First-principles data

At the ωB97M-V/SMD//B3LYP-D4 level, the fourth intermediate in the aqueous cleavage of the Zr-O bond of Zr(OH)3-OZr(OH)3 (a cluster model of ZrO2) by H3PO4 (no further explicit waters, etchant at 1 mol/L, a path on which the metal first binds the new group; at this point: with the bond whole and a new group other than water on the metal) shows a Zr-O WBO (bond to leaving group) of 0.53, an IAO partial charge of the central Zr of 1.82 e and an IAO charge on the leaving O of -0.80 e.
At the ωB97M-V/SMD//B3LYP-D4 level, the first intermediate in the aqueous cleavage of the Zr-O bond of Zr(OSiH3)2(OH)-OSiH3 (a cluster model of a silicate of Zr) by HCl (3 further explicit waters, etchant at 1 mol/L, its parts already together, a path on which the metal first binds the new group; at this point: with the bond whole and a new group other than water on the metal) shows a Zr-O WBO (bond to leaving group) of 0.83, an IAO partial charge of the central Zr of 1.62 e, an IAO charge on the leaving O of -0.93 e and a Wiberg index of the Zr–Cl bond just formed of 0.57.